First-principles data

[r2SCAN] V_O with added N near the a-HfO2/a-In2O3 interface, z = 6.5 Å into amorphous In2O3, with z = 0 at interface 1 (remark: one site in one model; a lower structure may be missing; the defect moves or rebonds away from this site; includes a wider rearrangement of the stack; an unsure charge correction; its depth differs with its charge; not checked against measurements): binding energy (positive if bound) relative to a free N atom (Fermi level at the VBM of amorphous In2O3) = 8.81 eV, binding energy (positive if bound) relative to a free N atom (Fermi level at mid-gap of amorphous In2O3) = 7.12 eV, binding energy (positive if bound) relative to a free N atom (Fermi level at the CBM of amorphous In2O3) = 5.43 eV
[r²SCAN with a full core hole] amorphous In-Ga oxide (In:Ga = 1:2), mean spectrum of 8 random O atoms, defect-free, quenched sample 2, 1 eV broadening, energy scale calibrated to ZnO's measured peak (remark: not checked against measurements; a learned potential made the glass): peak cross-section of the O K-edge absorption (the only peak) = 0.92 Mb
[RPBE] Cu (copper) [Fm-3m, #225], ordered alloy with Zn on 1 of 16 Cu sites, charge-neutral Cu15Zn supercell (Im-3m) under uniaxial tensile stress along [110]: true tensile stress (at 10% tensile strain) = 3.85 GPa
[HSE06 on r²SCAN geometries] glassy Ga2O3, O atom (bonded to 3 Ga at 1.83 to 1.92 Å) (the higher in coupling of 2 such), quenched, defect-free, sample ID 5 (remark: such values missed their lab check; a learned potential made the glass): quadrupole coupling C_Q of ¹⁷O = 6.40 MHz
[binary-encounter-Bethe (BEB) theory on G0W0 levels//ωB97X-D3(BJ)] gaseous BMe3(AsH3), name: (arsine)trimethylboron (remark: not checked against measurements): total electron-impact ionization cross section at 12 eV = 0.512 Å², total electron-impact ionization cross section at 15 eV = 2.45 Å², total electron-impact ionization cross section at 20 eV = 6.86 Å², total electron-impact ionization cross section at 30 eV = 12.8 Å², total electron-impact ionization cross section at 50 eV = 16.9 Å², total electron-impact ionization cross section at 70 eV = 17.4 Å²
[r2SCAN] HfN [Fm-3m], Be migration by the vacancy mechanism, on Hf's site, paired with a vacancy of Hf (remark: not checked against measurements): solute-vacancy binding energy (positive if they attract) = 0.34 eV
[HISS] baddeleyite (zirconium dioxide), point defect Tc_Zr, total spin moment of 2 μB in the +1 charge state and 3 μB in the 0 charge state (remark: the host also self-traps holes; such barriers missed their lab check, and real ones can be far lower): Marcus capture barrier (hole capture at charge 0) = 0.05 eV
[r²SCAN+rVV10 with HSE06 band edges] zinc-blende CdTe [F-43m], Ge on Te's site (remark: a further charge may be stable): highest stable charge = 2 e, lowest stable charge = -2 e